DFT results

[r2SCAN + SOC] tetragonal Cu2MgSiTe4 (space group I-42m), electrons as charge carriers (remark: The undoped crystal's own electrons and holes change the coefficient by 10 μV/K or more up to 10¹⁸ per cm³ at 900 K, and the second set's often at heavier doping and lower temperature too. Those values hang on the gap, and on giving electrons and holes the same relaxation time. r2SCAN usually makes a gap too narrow. HSE06 gives these bands a gap of 1.37 eV): largest ratio of power factor to scattering time at 300 K with a thermopower of at least 100 μV/K in magnitude = 5.4 ×10¹⁰ W/(m K² s), largest ratio of power factor to scattering time at 600 K with a thermopower of at least 100 μV/K in magnitude = 22 ×10¹⁰ W/(m K² s)
[HSE06 + SOC] tetragonal AgBiF4 (space group P4/mmm), electrons as charge carriers: (S²σ/τ)_max at T = 300 K = 3.3 ×10¹⁰ W/(m K² s), (S²σ/τ)_max at T = 600 K = 9.0 ×10¹⁰ W/(m K² s), (S²σ/τ)_max at T = 900 K = 16 ×10¹⁰ W/(m K² s)
[HSE06 + SOC] trigonal BaSrAg2As2 (space group P-3m1), positive charge carriers (holes): (S²σ/τ)_max at T = 300 K = 3.6 ×10¹⁰ W/(m K² s), (S²σ/τ)_max at T = 600 K = 12 ×10¹⁰ W/(m K² s), (S²σ/τ)_max at T = 900 K = 22 ×10¹⁰ W/(m K² s)
[HSE06 + SOC] monoclinic Zn4(P2S6)3 (space group C2/m), positive charge carriers (holes): (S²σ/τ)_max at T = 300 K = 7.7 ×10¹⁰ W/(m K² s), (S²σ/τ)_max at T = 600 K = 12 ×10¹⁰ W/(m K² s), (S²σ/τ)_max at T = 900 K = 13 ×10¹⁰ W/(m K² s)